Calculated properties

According to r2SCAN+rVV10, SiF4 adsorption on Ge(100)-2×1 with a single Cl on each atom of every dimer (molecular adsorption, coverage 0.78 nm⁻²) has a shortest nonbonded distance from Si of the adsorbed species to Cl of the substrate surface of 3.48 Å and a largest Δd(Si-F) on adsorption of 0.011 Å.